DFT results

DFT-PBEsol run on NbBi6O12 (R-3) finished: density of states within about 0.4 eV of the Fermi level = 0.420 states/eV per atom
DFT-PBEsol run on ZrTiSi2 (Pmm2), at 6 GPa finished: density of states within about 0.4 eV of the Fermi level = 0.535 states/eV per atom
r2SCAN+SOC run on tetragonal YScZnIn (No. 129) finished: density of states within about 0.4 eV of the Fermi level = 0.607 states/eV per atom
revTPSS run on trigonal SnIn4Te7 (No. 164) finished: density of states within about 0.4 eV of the Fermi level = 0.345 states/eV per atom
DFT (LDA) run on trigonal V4S5Se2Te (No. 156) finished: density of states within about 0.4 eV of the Fermi level = 0.652 states/eV per atom, spin polarisation near the Fermi level = -11.98 %, largest spin moment on one atom = 0.821 μB
DFT-HSE06 run on rhombohedral UCo3 (No. 166), (0001)-plane biaxial strain: +4.5% finished: density of states within about 0.4 eV of the Fermi level = 0.845 states/eV per atom
DFT-PBEsol run on tetragonal MnCo3Ni12 (No. 123) finished: density of states within about 0.4 eV of the Fermi level = 1.284 states/eV per atom, spin polarisation near the Fermi level = -58.98 %, largest spin moment on one atom = 3.187 μB
DFT-r2SCAN run on orthorhombic Pt2Ni3TiAl6 (No. 38) (remark: doubtful: the average over energy may be far from the value at the Fermi level itself, and can even change the other way) finished: density of states within about 0.4 eV of the Fermi level = 0.438 states/eV per atom